Simulation summary

When tetragonal BaLaCuO<sub>4</sub> [I4mm] is calculated with MS1, the DOS within ~0.2 eV of E<sub>F</sub> is 0.268 states/eV per atom. When orthorhombic Sn<sub>2</sub>Si<sub>2</sub>CGe<sub>3</sub> [Amm2] (ε = -4.5% along [001], all other strain components zero) is calculated with v2-sregTM (remark: doubtful: the k-mesh, or the interpolation on it, may be too coarse), the DOS within ~0.2 eV of E<sub>F</sub> is 0.141 states/eV per atom. When Mg2Au3Sb [P-3m1] is calculated with HISS+SOC, the DOS within ~0.2 eV of E<sub>F</sub> is 0.218 states/eV per atom. We ran DFT-r2SCAN on tetragonal CsO<sub>2</sub> and found that its DOS within ~0.2 eV of E<sub>F</sub> is 2.295 states/eV per atom, its mean magnitude of the group velocity on the Fermi surface is 0.940 10⁵ m/s, its direction-averaged Drude plasma frequency is 1.769 eV, its unscreened plasma energy in the basal plane is 1.352 eV, its intraband plasma energy for polarisation parallel to the c axis is 2.393 eV and its product of resistivity and electron mean free path, averaged over directions is 14.49 10⁻¹⁶ Ω m². We ran DFT-r2SCAN on Zn3CoN [P4/mmm] (+2% uniaxial strain along [001]) and found that its DOS within ~0.2 eV of E<sub>F</sub> is 0.283 states/eV per atom, its spin polarization ratio near the Fermi energy is -23.20 %, its highest spin magnetic moment among all atomic sites is 0.946 Bohr magnetons, its energy difference ΔE with respect to the unstrained lattice is 4.026 meV/atom and its uniaxial tensile stress (negative in compression) is 5.024 GPa. When tetragonal CaFeRuGe<sub>2</sub> [I-4m2] is calculated with PBEsol+SOC, the DOS within ~0.2 eV of E<sub>F</sub> is 0.720 states/eV per atom, the highest spin magnetic moment among all atomic sites is 2.085 Bohr magnetons and the magnitude of the largest atomic orbital magnetic moment is 0.069 Bohr magnetons. When tetragonal TaRh<sub>2</sub>Al [P4/mmm] is calculated with r²SCAN+rVV10, the DOS within ~0.2 eV of E<sub>F</sub> is 0.474 states/eV per atom and the mean magnitude of the group velocity on the Fermi surface is 6.240 10⁵ m/s. When tetragonal BaCu<sub>2</sub>Sb<sub>2</sub> [P4/nmm] is calculated with DFT-r2SCAN, the DOS within ~0.2 eV of E<sub>F</sub> is 0.342 states/eV per atom. When tetragonal LaCoNiP<sub>2</sub> [I-4m2] is calculated with DFT-r2SCAN, the DOS within ~0.2 eV of E<sub>F</sub> is 0.423 states/eV per atom, the spin polarization ratio near the Fermi energy is 10.10 % and the highest spin magnetic moment among all atomic sites is 1.210 Bohr magnetons. We ran GAM on tetragonal Ag<sub>4</sub>Pd<sub>4</sub>Ge [I4/mmm] and found that its DOS within ~0.2 eV of E<sub>F</sub> is 0.421 states/eV per atom. When monoclinic Zn<sub>3</sub>Al [C2/m] ((010) in-plane biaxial strain of -1%) is calculated with HISS, the DOS within ~0.2 eV of E<sub>F</sub> is 0.240 states/eV per atom and the mean magnitude of the group velocity on the Fermi surface is 15.07 10⁵ m/s. When orthorhombic ScIrGa<sub>2</sub> [Cmcm] is calculated with vdW-DF2 (remark: doubtful: it relaxed to a cell whose proportions differ from the given one's by over 8%), the DOS within ~0.2 eV of E<sub>F</sub> is 0.670 states/eV per atom. We ran DFT (LDA) on cubic AgZnGe [F-43m] and found that its DOS within ~0.2 eV of E<sub>F</sub> is 0.340 states/eV per atom and its mean magnitude of the group velocity on the Fermi surface is 10.68 10⁵ m/s. We ran GAM on Ti3Mn2Fe [P4/mmm] (+3% biaxial strain in the (001) plane) (remark: doubtful) and found that its DOS within ~0.2 eV of E<sub>F</sub> is 1.339 states/eV per atom, its spin polarization ratio near the Fermi energy is -46.41 %, its highest spin magnetic moment among all atomic sites is 2.882 Bohr magnetons, its energy difference ΔE with respect to the unstrained lattice is 5.847 meV/atom and its average in-plane stress (tensile positive) is 2.632 GPa. When tetragonal RuNiCu [P4mm] (using the CoNiCu cell parameters) is calculated with DFT-PBEsol, the DOS within ~0.2 eV of E<sub>F</sub> is 1.063 states/eV per atom. When BaAg2Sn2 [I4/mmm] is calculated with DFT-r2SCAN, the DOS within ~0.2 eV of E<sub>F</sub> is 0.358 states/eV per atom. When tetragonal BaCd<sub>3</sub>Te<sub>4</sub> [P4/mmm] is calculated with rev-vdW-DF2, the DOS within ~0.2 eV of E<sub>F</sub> is 0.460 states/eV per atom. When trigonal Ag<sub>3</sub>CuAl<sub>2</sub> [P3m1] is calculated with DFT-PBEsol, the DOS within ~0.2 eV of E<sub>F</sub> is 0.274 states/eV per atom, the direction-averaged Drude plasma frequency is 6.579 eV, the unscreened plasma energy in the basal plane is 6.300 eV, the intraband plasma energy for polarisation parallel to the c axis is 7.104 eV, the product of resistivity and electron mean free path, averaged over directions is 12.03 10⁻¹⁶ Ω m² and the ab-plane ρ × λ is 12.51 10⁻¹⁶ Ω m². We ran TM on hexagonal Y<sub>3</sub>NiLi<sub>2</sub>Al<sub>3</sub> [P-62m] and found that its DOS within ~0.2 eV of E<sub>F</sub> is 0.864 states/eV per atom, its spin polarization ratio near the Fermi energy is -14.62 % and its highest spin magnetic moment among all atomic sites is 0.131 Bohr magnetons. When rhombohedral La<sub>2</sub>NiTe [R-3m] (using the La<sub>2</sub>PtTe cell parameters) is calculated with HSE03, the DOS within ~0.2 eV of E<sub>F</sub> is 0.412 states/eV per atom and the mean magnitude of the group velocity on the Fermi surface is 2.360 10⁵ m/s. When trigonal Ni<sub>3</sub>Ga<sub>2</sub>Zn [P-3m1] is calculated with SCAN, the DOS within ~0.2 eV of E<sub>F</sub> is 0.483 states/eV per atom. When monoclinic RuGe<sub>2</sub> [C2/m] is calculated with DFT-PBEsol, the DOS within ~0.2 eV of E<sub>F</sub> is 0.228 states/eV per atom, the Voigt–Reuss–Hill shear modulus is 99.96 GPa, the Hill Young's modulus E<sub>H</sub> is 248.8 GPa, the Poisson's ratio (Hill) is 0.245, the aggregate compressional wave velocity V<sub>P</sub> is 5.763 km s⁻¹ and the v<sub>t</sub> (polycrystal) is 3.351 km s⁻¹. We ran DFT-HSE06 on trigonal MgLaPt<sub>2</sub>Zn<sub>2</sub> [P-3m1] and found that its DOS within ~0.2 eV of E<sub>F</sub> is 0.273 states/eV per atom, its Voigt–Reuss–Hill shear modulus is 37.97 GPa, its Hill Young's modulus E<sub>H</sub> is 100.8 GPa, its C11 is 171.6 GPa, its C12 is 99.66 GPa and its C13 is 53.59 GPa. When tetragonal Hf<sub>2</sub>TaAl [P4/mmm] is calculated with HISS, the DOS within ~0.2 eV of E<sub>F</sub> is 0.608 states/eV per atom and the mean magnitude of the group velocity on the Fermi surface is 3.320 10⁵ m/s. When tetragonal Rb<sub>2</sub>In<sub>2</sub>PbSn [P4mm] is calculated with HISS (remark: doubtful), the DOS within ~0.2 eV of E<sub>F</sub> is 0.159 states/eV per atom. We ran HSEsol+SOC on orthorhombic Ta<sub>6</sub>Cu<sub>3</sub>Ag [Amm2] and found that its DOS within ~0.2 eV of E<sub>F</sub> is 0.473 states/eV per atom. When rhombohedral Zr<sub>3</sub>O [R-3c] (using the Zr<sub>3</sub>N cell parameters) is calculated with DFT-HSE06, the DOS within ~0.2 eV of E<sub>F</sub> is 0.258 states/eV per atom. We ran DFT-PBEsol on orthorhombic HgSnAsSb [I2<sub>1</sub>2<sub>1</sub>2<sub>1</sub>] and found that its DOS within ~0.2 eV of E<sub>F</sub> is 0.092 states/eV per atom, its Voigt–Reuss–Hill shear modulus is 18.47 GPa, its Hill Young's modulus E<sub>H</sub> is 49.17 GPa, its Poisson's ratio (Hill) is 0.331, its aggregate compressional wave velocity V<sub>P</sub> is 3.262 km s⁻¹ and its v<sub>t</sub> (polycrystal) is 1.639 km s⁻¹. We ran DFT-r2SCAN on cubic Rh<sub>7</sub>Ga [Fm-3m] (ε = +2.4% along [001], all other strain components zero) and found that its DOS within ~0.2 eV of E<sub>F</sub> is 1.051 states/eV per atom, its energy difference ΔE with respect to the unstrained lattice is 9.320 meV/atom and its uniaxial tensile stress (negative in compression) is 8.700 GPa. We ran BEEF-vdW on tetragonal TaPt<sub>6</sub>Sn [P4/mmm] and found that its DOS within ~0.2 eV of E<sub>F</sub> is 0.548 states/eV per atom. When ScTiW4 [F-43m] is calculated with HISS, the DOS within ~0.2 eV of E<sub>F</sub> is 0.690 states/eV per atom. We ran DFT-HSE06 on orthorhombic VMoNbC<sub>3</sub> [Imm2] and found that its DOS within ~0.2 eV of E<sub>F</sub> is 0.423 states/eV per atom.